Computed values

| compound | case | method | remark | ionisation energy [eV] |
|---|---|---|---|---|
| W2MoS5Se | 2D sheet, uniaxially strained by +1% along a shortest lattice vector, transverse dimensions unchanged | DFT-PBE | doubtful | 5.8 |
| WMo3SSe7 | 2D sheet, under an in-plane biaxial strain of +2% | DFT-PBE | doubtful | 5.5 |
| MnI2 | 2D sheet | DFT-PBE | not the ground state | 5.4 |
| ScBiSb2Se2Te4 | sheet, +3% uniaxial strain along a shortest lattice vector | DFT (LDA) | doubtful | 5.8 |